the reaction AlH(CH3)2* → AlH(CH3)* + CH3* on Al-terminated Al3Ti(110) | harmonic transition-state theory on r²SCAN+rVV10//rev-vdW-DF2 (remark: the same calculation in rev-vdW-DF2 missed its lab check on barriers; no saddle was found on the path) | decadic logarithm of the forward rate coefficient in s⁻¹ at 200 °C 12.8 | decadic logarithm of the forward rate coefficient in s⁻¹ at 300 °C 12.9 | decadic logarithm of the forward rate coefficient in s⁻¹ at 400 °C 13.0 | common logarithm of the rate constant of the back reaction in s⁻¹ per site, at 300 °C and unit coverages 12.7 | log10 of the reaction probability per gas-surface collision at 300 °C 0.0
HfCl$_{4}$* on bixbyite In$_{2}$O$_{3}$(111) fluorinated to 10.1 F per nm², associative (non-dissociative) adsorption at 0.56 nm⁻² | r²SCAN+rVV10 (remark: one of several forms of this termination; a bond of the surface opens) | closest bonding distance of adsorbate Cl to surface In 2.53 Å | closest bonding distance of adsorbate Hf to surface F 2.04 Å | largest adsorption-induced change in Hf-Cl bond length 0.391 Å
B1 magnesium oxide, P$_{O}$, charge +1, spin 1, about D3d symmetry, nucleus: P with 6 Mg at 2.35 Å, part of the defect and with the most spin | DD-PBE0 on HSE06 geometries | integrated spin magnetization in the atom's Voronoi volume 1.200 electrons
gas-phase dissociative ionization e⁻ + AlCl3(NCMe) → AlCl3⁺ + MeCN + 2 e⁻, NCMe: acetonitrile | r²SCAN-D4//ωB97X-D3(BJ) (remark: not checked against measurements) | thermochemical reaction threshold ΔE(0 K) 12.40 eV
cyclo[CH(SiCl$_{3}$)CHCHCHCH] adsorbate on the Si-terminated (111) surface of CoSi$_{2}$ | detailed balance with unit sticking on optB88-vdW//rev-vdW-DF2 (remark: the same calculation in rev-vdW-DF2 missed its lab check on binding energies) | log10(k$_{d}$/s⁻¹) for desorption at 200 °C 9.4 | log10(k$_{d}$/s⁻¹) for desorption at 300 °C 10.8 | log10(k$_{d}$/s⁻¹) for desorption at 400 °C 11.8
gas-phase reaction TiEt(OMe)3 → TiEt(OMe)2 + OMe | a collision-limit estimate on r²SCAN-D4//PBE0-D3(BJ) (remark: not checked against measurements) | upper-bound log10 k(p→∞) at 200 °C, with k in s⁻¹ -28.0 | upper-bound log10 k(p→∞) at 300 °C, with k in s⁻¹ -19.7 | upper-bound log10 k(p→∞) at 400 °C, with k in s⁻¹ -13.8
shorted capacitor of wurtzite Al0.67Sc0.33N (0001) on Pt(111) and under Ti-ended TiN(111), 8 cation planes thick, ordered alloy with zigzag chains of the rarer cation, fcc Pt and rock-salt TiN strained to fit the film, abrupt single-domain model, at the bottom electrode | LDA on r²SCAN+rVV10 geometries (remark: the same calculation in r2SCAN+rVV10 missed its lab check; the top electrode is strained by up to 5.6%; includes any change in the interface's bonding) | Φ$_{n}$(P away from electrode) − Φ$_{n}$(P toward electrode) -0.34 eV
polar Pca2₁ phase of Hf$_{0.5}$Zr$_{0.5}$O$_{2}$ with 6.25 cat.% Ga and 6.25 cat.% Ta, zero stress, single Hf$_{14}$Zr$_{14}$Ga$_{2}$Ta$_{2}$O$_{64}$ SQS, single domain, axis 1 ∥ long axis, axis 3 ∥ P (fluorite reference) | r²SCAN+rVV10 (remark: not checked against measurements) | elastic stiffness coefficient c44 (Voigt notation) 85 GPa | elastic stiffness coefficient c55 (Voigt notation) 83 GPa | elastic stiffness coefficient c66 (Voigt notation) 120 GPa